## amorphous InGaZnO4, In atom (bonded to 6 O; 3.39 Å from the defect) at an O vacancy (charge +2; the missing O was bonded to 2 In, 1 Ga and 1 Zn; nearest metals Ga at 2.1 Å, In at 2.4 Å, Zn at 2.6 Å, In at 2.8 Å and Zn at 3.2 Å)
HSE06 on r2SCAN geometries results
remark: such values missed their lab check, which had only other elements; a learned potential made the glass; includes a lasting rearrangement of the glass
nuclear quadrupole interaction constant C_Q(¹¹⁵In): 245 MHz

## In2O3 in the amorphous state, In atom (bonded to 6 O; 3.95 Å from the defect) at an O vacancy holding one H (charge +1; as H on metal; the missing O was bonded to 3 In; nearest metals In at 2.1 Å, In at 2.3 Å, In at 3.1 Å, In at 3.7 Å and In at 3.9 Å)
HSE06 on r2SCAN geometries results
remark: such values missed their lab check, which had only other elements; a learned potential made the glass; includes a lasting rearrangement of the glass
nuclear quadrupole interaction constant C_Q(¹¹⁵In): -344 MHz

## amorphous indium-zinc oxide (2:1 In:Zn), In atom (neighbours O at 2.01, 2.06, 2.12, 2.25 and 2.29 Å; nearest metal Zn at 3.02 Å; 2.56 Å from the defect) at interstitial H (charge +1; as a hydroxyl; nearest metals Zn at 2.3 Å, In at 2.6 Å, In at 2.7 Å, In at 2.8 Å and In at 2.8 Å)
r2SCAN meta-GGA results
remark: such values missed their lab check, which had only other elements; a learned potential made the glass
nuclear quadrupole interaction constant C_Q(¹¹⁵In): -288 MHz
electric field gradient asymmetry parameter: 0.32

## amorphous 3:1:1 indium-gallium-zinc oxide, In atom (bonded to 5 O; 2.59 Å from the defect) at an O vacancy holding one H (charge +1; as H on metal; the missing O was bonded to 2 In and 1 Ga; nearest metals Ga at 1.6 Å, In at 2.2 Å, In at 2.6 Å, In at 3.2 Å and In at 3.6 Å)
LAK on r2SCAN geometries results
remark: such values missed their lab check, which had only other elements; a learned potential made the glass
nuclear quadrupole interaction constant C_Q(¹¹⁵In): 332 MHz